First-principles data

Crystal  Symmetry  System  Functional  Isotopic shift Δν in the harmonic approximation (¹⁰B relative to ¹¹B at the B atom of the defect) [cm^-1]
diamond cubic Si  Fd-3m  interstitial B atom (B(i)), charge -1, C1 but nearly Cs symmetry, local vibrational mode: the 2nd highest of 3, mainly a stretch of Si-B  r²SCAN  19.0